Computed values

| Formula | Space group | System | Functional | Remark | Result |
|---|---|---|---|---|---|
| *SiHCH2CHCH2 decomposition to *CH2CHCH2 + *SiH over the Ni/Si-terminated (010) facet of NiSi (lattice constants b < a < c) | - | - | optB88-vdW//rev-vdW-DF2 | the same calculation in rev-vdW-DF2 missed its lab check | activation barrier from the adsorbed reactant 1.01 eV |
| V_O + S near the interface of a-SiO2 on a-InGaZnO4 | - | 3.3 Å into the amorphous InGaZnO4 from interface 1 | TASK | one site in one model; the glass itself may hold the carrier; the passivant doesn't stay bonded at the defect; includes a wider rearrangement of the stack; an unsure charge correction; the same calculation in HSE06 missed its lab check | transition level above valence band of amorphous InGaZnO4 (+6/0) 1.52 eV |
| decomposition of surface-bound RhCl(PF3)2 to surface-bound Rh(PF3)2 and Cl on Rh(211) with 7.9 coadsorbed O atoms per nm² | - | 1.78 nm² cell | rev-vdW-DF2 | this method missed its lab check on clean surfaces' barriers; the barrier may be far too high, as the path may not begin at the reactant's lowest pose; the saddle has no imaginary mode on a rigid slab; the layer rearranges into a higher form than its reference, and a lower one may exist; the clean surface's value is doubtful | energy of the transition state less that on the clean surface, both relative to the gas 2.12 eV |
| adsorbate-free AlN(10-10) | - | ordered monolayer of the carboxylic acid C13H23F3O2 (R-COOH → RCOO* + H*, R = 12,12,12-trifluorododecyl, H* on a surface anion), 4.32 molecules per nm², 2 per cell | optB88-vdW on rev-vdW-DF2 geometries | not checked against measurements | reaction energy per molecule (from the uncoated surface and the gas, negative if favourable) -5.46 eV |
| cassiterite (tin dioxide) | - | Ga(Sn) | DD-RSH-CAM | - | displacement of the Ga atom from the lattice site (charge +1) 0.28 Å |
| tungsten diselenide | - | recoiling W atom, 2H polytype, bonded to 6 Se, 150-atom cell at 0 K, at r2SCAN+rVV10's lattice, kicked about 3° off [-1010], 38° from pointing at a bonded neighbour, on a line that passes 1.6 Å from the W atom 2.9 Å ahead, one trajectory after a recoil of 42.8 eV | r2SCAN molecular dynamics | - | kinetic energy of the struck atom (at 9.85 fs) 37.44 eV; kinetic energy of the struck atom (at 13.49 fs) 33.01 eV; kinetic energy of the struck atom (at 19.48 fs) 24.42 eV; kinetic energy of the struck atom (at 29.39 fs) 12.81 eV; kinetic energy of the struck atom (at 41.64 fs) 5.81 eV; kinetic energy of the struck atom (at 62.99 fs) 2.29 eV |
| F-terminated Si(100)-(2×1) (one F per dimer atom) | - | surface Si atom (bonded to F and 3 Si, and to N of the adsorbate; 1.1 Å below the adsorbate-free surface's top heavy atom) beside intact adsorbed Sn(NMe2)4, coverage 0.85 per nm² | r2SCAN+rVV10 | at best metastable, as a reacted form is lower | bond length Si-F 1.76 Å; shortest bond length Si-Si 2.38 Å; longest bond length Si-Si 2.54 Å; bond length Si-N (to the adsorbate) 1.91 Å |
| one hydrogen atom introduced into the amorphous Ti47N33O20 structure | - | in one cell, at the most stable site, with nearby atoms Ti 1.84, Ti 1.92, Ti 1.95, Ti 2.19 Å away | r²SCAN | a learned potential made the glass | vibrational frequency of H in the fixed host (lowest of three modes) 595 cm⁻¹; vibrational frequency of H in the fixed host (middle of three modes) 1295 cm⁻¹; vibrational frequency of H in the fixed host (highest of three modes) 1609 cm⁻¹ |
| germanium | - | N(Ge)–Sb(Ge) complex, in its lowest form at each charge | HSE06 | - | relaxation volume (charge 0) -11.8 Å³; slope of the formation energy with tensile biaxial strain in the (001) plane (charge 0) 69 meV/%; slope of the formation energy with tensile strain under uniaxial stress along [110] (charge 0, minimum over orientations) -32 meV/%; slope of the formation energy with tensile strain under uniaxial stress along [110] (charge 0, maximum over orientations) 100 meV/% |
| wurtzite beryllium oxide | - | Re(Be) | DD-RSH-CAM | spin-orbit coupling matters here, and is left out; less sure for a partly filled d or f shell; an unsure finite-size correction; the carriers may be the host's own; a charge may not be stable; the host's gap may be too wide | transition level above valence band (+5/+4) 0.60 eV; transition level below conduction band (+5/+4) 11.07 eV |
| rutile germanium dioxide | P4_2/mnm | Al(Ge)–N(O) complex, charge +1, spin 1/2, about C1 symmetry, nucleus: O with 1 N at 1.42 Å, 1 Al at 1.97 Å and 1 Ge at 2.03 Å, 1.42 Å from the atom with the most spin | DD-PBE0 on HSE06 geometries | this charge is never the stable one | isotropic ¹⁷O hyperfine coupling a -9.18 MHz; axial ¹⁷O hyperfine coupling b (A∥ = a + 2b) -14.7 MHz; quadrupole coupling eQVzz/h of ¹⁷O -12.7 MHz; net spin on the atom (in its Voronoi cell) 0.068 electrons |
| aqueous SiH(SiH3)(OH)-H + OH⁻ reaction (Si-H cleavage, Si cluster model) | - | 3 further explicit waters, etchant at 1 mol/L, associative path | ωB97M-V/SMD//B3LYP-D4 | this method missed its lab check | electronic energy of the product complex relative to the separated reactants -128.8 kJ/mol |